| Crystal | Symmetry | System | Functional | Remark | Result |
|---|---|---|---|---|---|
| La3Si2 | P4/mbm | on the lattice of Pu3Si2 | GGA-PBEsol | - | D(E) averaged from about 0.2 eV below to about 0.2 eV above E_F 1.054 states/eV per atom |
| CdZnO2 | I41/amd | at 10 GPa | GGA-PBEsol | - | D(E) averaged from about 0.2 eV below to about 0.2 eV above E_F 0.069 states/eV per atom |
| Sr3In2Ge4 | No. 12 | lattice fixed to that of Ba3In2Ge4 | GGA-PBEsol | - | D(E) averaged from about 0.2 eV below to about 0.2 eV above E_F 0.174 states/eV per atom |
| Ti3Al7 | C2/m | - | r²SCAN | - | D(E) averaged from about 0.2 eV below to about 0.2 eV above E_F 0.441 states/eV per atom |
| Zr3Se2Te4 | No. 164 | ε_biax = -2.25% in the (0001) plane, all other strains zero | r²SCAN+D3(BJ) | - | D(E) averaged from about 0.2 eV below to about 0.2 eV above E_F 0.260 states/eV per atom; strain energy E_s 9.480 meV/atom; average in-plane stress (tensile positive) -2.317 GPa |
| Ta3Ir2PdGaAlIn | No. 6 | uniaxial [001] strain of +1.5%, laterally clamped | r²SCAN | - | D(E) averaged from about 0.2 eV below to about 0.2 eV above E_F 0.433 states/eV per atom; strain energy E_s 3.470 meV/atom; uniaxial stress (+ tensile, − compressive) 4.619 GPa |
| Y2MnNi4As3 | No. 115 | - | MS1 | - | D(E) averaged from about 0.2 eV below to about 0.2 eV above E_F 0.544 states/eV per atom; spin polarization P close to the Fermi level 3.06 %; max. atomic spin moment m_s 3.638 Bohr magnetons |
| AuMg5Ga4 | No. 166 | - | GGA-PBEsol | - | D(E) averaged from about 0.2 eV below to about 0.2 eV above E_F 0.392 states/eV per atom |
| PdAu2F5 | No. 12 | - | r²SCAN+D3(BJ) | doubtful | D(E) averaged from about 0.2 eV below to about 0.2 eV above E_F 0.249 states/eV per atom |
| VTaMnGe | F-43m | - | SCAN | doubtful: a missing or small moment may come from starting with too little spin, or none | D(E) averaged from about 0.2 eV below to about 0.2 eV above E_F 1.183 states/eV per atom; avg. Fermi velocity v_F 2.555 10⁵ m/s |
| FeCoGa | P3m1 | - | DFT-LDA | - | D(E) averaged from about 0.2 eV below to about 0.2 eV above E_F 0.587 states/eV per atom; spin polarization P close to the Fermi level -13.78 %; max. atomic spin moment m_s 2.524 Bohr magnetons |
| Pt4NiCu3 | P4/mmm | +1.5% uniaxial strain along [100] | HSE | - | D(E) averaged from about 0.2 eV below to about 0.2 eV above E_F 0.336 states/eV per atom; spin polarization P close to the Fermi level -8.20 %; max. atomic spin moment m_s 1.332 Bohr magnetons |
| Pt2Cd2SeTe3 | I4/mmm | - | DFT-LDA | - | D(E) averaged from about 0.2 eV below to about 0.2 eV above E_F 0.463 states/eV per atom |
| Pd2BiTe | No. 187 | under uniaxial strain of +2.4% in the [1-100] direction | DFT-LDA | - | D(E) averaged from about 0.2 eV below to about 0.2 eV above E_F 0.530 states/eV per atom; avg. Fermi velocity v_F 5.696 10⁵ m/s |
| ZrNbSi2 | P-6m2 | at 5 GPa | r²SCAN | - | D(E) averaged from about 0.2 eV below to about 0.2 eV above E_F 0.445 states/eV per atom; avg. Fermi velocity v_F 5.782 10⁵ m/s |
| SiSn | No. 119 | - | WC | - | D(E) averaged from about 0.2 eV below to about 0.2 eV above E_F 0.414 states/eV per atom; avg. Fermi velocity v_F 12.20 10⁵ m/s |
| Pd5Mg | P-62m | - | HSEsol | - | D(E) averaged from about 0.2 eV below to about 0.2 eV above E_F 0.754 states/eV per atom |
| W2Ru5Ir | No. 38 | - | HSE | - | D(E) averaged from about 0.2 eV below to about 0.2 eV above E_F 0.598 states/eV per atom; VRH shear modulus G 217.1 GPa; isotropic Young's modulus in the Voigt–Reuss–Hill (VRH) scheme 543.1 GPa; isotropic Poisson ratio (VRH) 0.251; longitudinal wave velocity of the polycrystalline aggregate 6.400 km/s; transverse elastic wave velocity in the polycrystal 3.691 km/s |
| Ti2Br5Cl | Amm2 | on the lattice of Zr2Br5Cl | optB86b-vdW | - | D(E) averaged from about 0.2 eV below to about 0.2 eV above E_F 1.087 states/eV per atom; spin polarization P close to the Fermi level 82.99 %; max. atomic spin moment m_s 0.441 Bohr magnetons |
| Co5Pd | No. 164 | - | LDA (VWN) | - | D(E) averaged from about 0.2 eV below to about 0.2 eV above E_F 1.125 states/eV per atom; spin polarization P close to the Fermi level -69.65 %; max. atomic spin moment m_s 1.733 Bohr magnetons |
| rutile-type RuO2 | - | +1.5% shear deformation between [110] and [001] | r²SCAN | - | D(E) averaged from about 0.2 eV below to about 0.2 eV above E_F 0.510 states/eV per atom; strain energy E_s 0.891 meV/atom; shear stress σ_s 1.827 GPa |
| NiBiNO | No. 129 | external pressure of 6 GPa | GGA-PBEsol | - | D(E) averaged from about 0.2 eV below to about 0.2 eV above E_F 0.253 states/eV per atom |
| Y2Ni3 | No. 64 | lattice fixed to that of Sc2Ni3 | DFT-LDA | - | D(E) averaged from about 0.2 eV below to about 0.2 eV above E_F 0.570 states/eV per atom |
| BaSrRh2O6 | No. 156 | - | rSCAN | - | D(E) averaged from about 0.2 eV below to about 0.2 eV above E_F 0.572 states/eV per atom |
| MnAg2 | No. 12 | biaxially strained by +1% in the (010) plane | GGA-PBEsol | - | D(E) averaged from about 0.2 eV below to about 0.2 eV above E_F 0.575 states/eV per atom; max. atomic spin moment m_s 3.780 Bohr magnetons; strain energy E_s 0.752 meV/atom; average in-plane stress (tensile positive) 0.695 GPa |
| HfNb3C2P2 | No. 156 | - | vdW-DF3-opt1 | - | D(E) averaged from about 0.2 eV below to about 0.2 eV above E_F 0.248 states/eV per atom |
| Ti4CoAg | No. 123 | - | GGA-PBEsol | - | D(E) averaged from about 0.2 eV below to about 0.2 eV above E_F 0.674 states/eV per atom; spin polarization P close to the Fermi level -1.34 %; max. atomic spin moment m_s 0.430 Bohr magnetons; magnetocrystalline anisotropy K per atom (K > 0 for an easy axis) -0.001 meV/atom; E_MCA/V (easy axis positive) -0.008 MJ/m³; M_orb for the most magnetic atomic species 0.015 Bohr magnetons |
| NiAgCu2 | No. 10 | - | vdW-DF3-opt1 | - | D(E) averaged from about 0.2 eV below to about 0.2 eV above E_F 0.505 states/eV per atom; avg. Fermi velocity v_F 5.128 10⁵ m/s |
| MnNi5Fe2 | I4/mmm | -2% biaxial strain in the (001) plane | r²SCAN | - | D(E) averaged from about 0.2 eV below to about 0.2 eV above E_F 0.485 states/eV per atom; spin polarization P close to the Fermi level -48.79 %; max. atomic spin moment m_s 3.507 Bohr magnetons |
| KNp2Te6 | No. 71 | biaxially strained by +2% in the (001) plane | HSE | - | D(E) averaged from about 0.2 eV below to about 0.2 eV above E_F 0.313 states/eV per atom |
| GdCu2Al3 | P6/mmm | - | rMS-RPBEl | - | D(E) averaged from about 0.2 eV below to about 0.2 eV above E_F 0.263 states/eV per atom; spin polarization P close to the Fermi level -0.63 %; max. atomic spin moment m_s 6.890 Bohr magnetons |
| Ta3Ru3GeSi2 | No. 189 | lattice fixed to that of Hf3Ru3GeSi2 | GGA-PBEsol | - | D(E) averaged from about 0.2 eV below to about 0.2 eV above E_F 0.973 states/eV per atom |